Calculations on the reaction [C4H10O3P]H* + Hf(NMe2)4 → [C4H10O3P]Hf(NMe2)3* + HNMe2 (Hf(NMe2)4 = tetrakis(dimethylamido)hafnium) at a full inhibitor layer of butylphosphonic acid (bound by BuPO3H2 → PC4H10O3* + ½ H2; 5.7 per nm²) on clean Ru(0001) (10 Pa gas pressure, 1.57 nm² cell) with transition-state theory on rev-vdW-DF2//r2SCAN+rVV10 (remark: not checked against measurements; a lower path may exist; from a constrained structure, not a true saddle; the final products' energy is unknown; the reference layer relaxed to a lower form; with estimated vibrations) yield a log10 of the net rate per site in s⁻¹ at 150 °C, for this reaction in the absence of competing ones of -69.2, a log10 of the net rate per site in s⁻¹ at 250 °C, for this reaction in the absence of competing ones of -57.3 and a log10 of the net rate per site in s⁻¹ at 350 °C, for this reaction in the absence of competing ones of -49.1.
Calculations on the reaction O-H* + Hf(OtBu)4 → O-Hf(OtBu)3* + tBuOH (Hf(OtBu)4 = tetrakis(tert-butoxo)hafnium) on OH-terminated amorphous TiO2 (4.1 OH nm⁻²) (10 Pa gas pressure, 1.46 nm² cell) with transition-state theory on ωB97M-V//r2SCAN+rVV10 (remark: r2SCAN+rVV10 missed its lab check on sticking probabilities; an upper limit; crowded by its periodic images; no saddle was found; one patch of a glass that a learned potential made; the path is probably at a poor site) yield a log10 of the net rate per site in s⁻¹ at 150 °C, for this reaction in the absence of competing ones of 3.9, a log10 of the net rate per site in s⁻¹ at 250 °C, for this reaction in the absence of competing ones of 4.0, a log10 of the net rate per site in s⁻¹ at 350 °C, for this reaction in the absence of competing ones of 4.0 and a log10 of the net rate per site in s⁻¹ at 450 °C, for this reaction in the absence of competing ones of 4.0.
With transition-state theory on rev-vdW-DF2//r2SCAN+rVV10, we obtain for the reaction O-H* + Hf(NMe2)4 → O-Hf(NMe2)3* + HNMe2 (Hf(NMe2)4 = tetrakis(dimethylamido)hafnium) at a full inhibitor layer of trimethoxy(propyl)silane (bound by Si(nPr)(OMe)3 + H* → SiC5H13O2* + CH4O; 1.8 per nm²) on H/O/TiN(111) with a full O layer on the next-layer N sites and an H:O ratio of 1:3, H sitting on O (10 Pa gas pressure, 1.62 nm² cell) (remark: not checked against measurements; a surface atom is drawn up, over an unknown barrier; an unconfirmed saddle; the separated products may be too high; with estimated vibrations) a log10 of the net rate per site in s⁻¹ at 150 °C, for this reaction in the absence of competing ones of -29.2, a log10 of the net rate per site in s⁻¹ at 250 °C, for this reaction in the absence of competing ones of -24.7 and a log10 of the net rate per site in s⁻¹ at 350 °C, for this reaction in the absence of competing ones of -21.6.
With transition-state theory on r2SCAN+rVV10, we obtain for the reaction O-H* + TaCl5 → O-TaCl4* + HCl on OH-terminated amorphous SiO2 (4.1 OH nm⁻²) (10 Pa gas pressure, 1.45 nm² cell) (remark: this method missed its lab check on sticking probabilities; a lower path may exist; one patch of a glass that a learned potential made; the saddle may be that of another motion; the slab has a lower form) a log10 of the net rate per site in s⁻¹ at 150 °C, for this reaction in the absence of competing ones of 4.1, a log10 of the net rate per site in s⁻¹ at 250 °C, for this reaction in the absence of competing ones of 4.0, a log10 of the net rate per site in s⁻¹ at 350 °C, for this reaction in the absence of competing ones of 3.9 and a log10 of the net rate per site in s⁻¹ at 450 °C, for this reaction in the absence of competing ones of 3.8.
With transition-state theory on optB88-vdW//r2SCAN+rVV10, we obtain for the reaction HfCp(NMe2)3 → C11H22HfN3* + H* (by C-H scission; HfCp(NMe2)3 = (cyclopentadienyl)tris(dimethylamido)hafnium) at a full inhibitor layer of diethyl sulfide (bound by Et2S → C2H5S* + C2H5*; 2.7 per nm²), less one molecule per cell, on clean W(110) (10 Pa gas pressure, 1.48 nm² cell) (remark: not checked against measurements; an unconfirmed saddle; assumes that the H is carried off; the inhibitors move aside, over an unknown barrier; with estimated vibrations) a log10 of the net rate per site in s⁻¹ at 150 °C, for this reaction in the absence of competing ones of 3.7, a log10 of the net rate per site in s⁻¹ at 250 °C, for this reaction in the absence of competing ones of 1.8 and a log10 of the net rate per site in s⁻¹ at 350 °C, for this reaction in the absence of competing ones of 0.4.
With transition-state theory on HSE06-D3(BJ)//r2SCAN+rVV10, we obtain for the reaction O-H* + AlMe2(OiPr) → O-AlMe2* + iPrOH (AlMe2(OiPr) = isopropoxodimethylaluminium) at a full inhibitor layer of acetic acid (bound by AcOH + OH* → C2H3O2* + H2O; 5.4 per nm²), less one molecule per cell, on OH-terminated amorphous Al2O3 (7.2 OH nm⁻²) (10 Pa gas pressure, 1.11 nm² cell) (remark: not checked against measurements; one patch of a glass that a learned potential made; the reference layer relaxed to a lower form; the slab has a lower form; with estimated vibrations) a log10 of the net rate per site in s⁻¹ at 150 °C, for this reaction in the absence of competing ones of -7.0, a log10 of the net rate per site in s⁻¹ at 250 °C, for this reaction in the absence of competing ones of -5.2 and a log10 of the net rate per site in s⁻¹ at 350 °C, for this reaction in the absence of competing ones of -5.0.
With transition-state theory on HSE06-D3(BJ)//r2SCAN+rVV10, we obtain for the reaction Ru(CO)3(tmm·H)* + H2 → Ru(CO)2(tmm·H)(H2)* + CO on β-Si3N4(0001) with 6.0 OH and 6.0 NH per nm², carrying the product of O-H* + Ru(tmm)(CO)3 → O-Ru(CO)3(tmm·H)* (10 Pa gas pressure, 1.50 nm² cell) (remark: not checked against measurements; a lower path may exist; the ligand could probably leave far faster unaided; the slab has a lower form) a log10 of the net rate per site in s⁻¹ at 150 °C, for this reaction in the absence of competing ones of -6.5, a log10 of the net rate per site in s⁻¹ at 250 °C, for this reaction in the absence of competing ones of -4.2, a log10 of the net rate per site in s⁻¹ at 350 °C, for this reaction in the absence of competing ones of -2.6 and a log10 of the net rate per site in s⁻¹ at 450 °C, for this reaction in the absence of competing ones of -1.4.
Calculations on the reaction Hf(NMe2)4 → Hf(NMe2)3* + NMe2* (Hf(NMe2)4 = tetrakis(dimethylamido)hafnium) on hydroxylated monoclinic ZrO2(-111) with 4.5 bridging OH nm⁻² (10 Pa gas pressure, 1.33 nm² cell) with transition-state theory on r2SCAN+rVV10 (remark: this method missed its lab check on sticking probabilities; includes a rearrangement of the surface; the product can fall back, so it assumes a further step that takes 1 s; with estimated vibrations) yield a log10 of the net rate per site in s⁻¹ at 150 °C, for this reaction in the absence of competing ones of -4.9, a log10 of the net rate per site in s⁻¹ at 250 °C, for this reaction in the absence of competing ones of -3.9, a log10 of the net rate per site in s⁻¹ at 350 °C, for this reaction in the absence of competing ones of -3.3 and a log10 of the net rate per site in s⁻¹ at 450 °C, for this reaction in the absence of competing ones of -4.2.
Calculations on the reaction O-H* + HfCpCl3 → O-Hf(C5H5)Cl2* + HCl (HfCpCl3 = trichloro(cyclopentadienyl)hafnium) on OH-terminated amorphous HfO2 (6.7 OH nm⁻²) (10 Pa gas pressure, 1.19 nm² cell) with transition-state theory on r2SCAN+rVV10 (remark: this method missed its lab check on sticking probabilities; from a constrained structure, not a true saddle; one patch of a glass that a learned potential made; with estimated vibrations) yield a log10 of the net rate per site in s⁻¹ at 150 °C, for this reaction in the absence of competing ones of -0.9, a log10 of the net rate per site in s⁻¹ at 250 °C, for this reaction in the absence of competing ones of 1.7, a log10 of the net rate per site in s⁻¹ at 350 °C, for this reaction in the absence of competing ones of 3.3 and a log10 of the net rate per site in s⁻¹ at 450 °C, for this reaction in the absence of competing ones of 3.9.
Calculations on the reaction SiMe3(NMe2) → C5H14NSi* + H* (by C-H scission, on the surface's metal atoms; SiMe3(NMe2) = (dimethylamino)trimethylsilane) on Cu(100), with half a layer of Cl in fourfold hollows (c(2×2)) (10 Pa gas pressure, 1.01 nm² cell) with transition-state theory on r2SCAN+rVV10 (remark: this method missed its lab check on sticking probabilities; assumes that the H is carried off) yield a log10 of the net rate per site in s⁻¹ at 150 °C, for this reaction in the absence of competing ones of -12.7, a log10 of the net rate per site in s⁻¹ at 250 °C, for this reaction in the absence of competing ones of -10.6, a log10 of the net rate per site in s⁻¹ at 350 °C, for this reaction in the absence of competing ones of -9.1 and a log10 of the net rate per site in s⁻¹ at 450 °C, for this reaction in the absence of competing ones of -8.0.
Calculations on the reaction Ru(EtCp)2 → Ru(EtCp)* + EtCp* (Ru(EtCp)2 = bis(ethylcyclopentadienyl)ruthenium) at a full inhibitor layer of butanal (bound by butanal → C4H7O* + ½ H2; 5.9 per nm²), less one molecule per cell, on clean Mo(110) (10 Pa gas pressure, 1.54 nm² cell) with transition-state theory on r2SCAN+rVV10 (remark: not checked against measurements; from a constrained structure, not a true saddle; the final products' energy is unknown; the inhibitors move aside, over an unknown barrier; with estimated vibrations) yield a log10 of the net rate per site in s⁻¹ at 150 °C, for this reaction in the absence of competing ones of -74.8, a log10 of the net rate per site in s⁻¹ at 250 °C, for this reaction in the absence of competing ones of -60.8 and a log10 of the net rate per site in s⁻¹ at 350 °C, for this reaction in the absence of competing ones of -51.3.
With transition-state theory on rev-vdW-DF2//r2SCAN+rVV10, we obtain for the reaction N-H* + HfCp2Cl2 → N-Hf(C5H5)2Cl* + HCl (HfCp2Cl2 = dichlorobis(cyclopentadienyl)hafnium) on AlN(0001) with 75% of the surface Al atoms bearing NH2 and 25% bearing NH3 (10 Pa gas pressure, 1.00 nm² cell) (remark: this method missed its lab check on sticking probabilities; a higher saddle may lie on the way; an upper limit; crowded by its periodic images; the polar slab has an unscreened field) a log10 of the net rate per site in s⁻¹ at 150 °C, for this reaction in the absence of competing ones of -16.7, a log10 of the net rate per site in s⁻¹ at 250 °C, for this reaction in the absence of competing ones of -13.4, a log10 of the net rate per site in s⁻¹ at 350 °C, for this reaction in the absence of competing ones of -11.2 and a log10 of the net rate per site in s⁻¹ at 450 °C, for this reaction in the absence of competing ones of -9.7.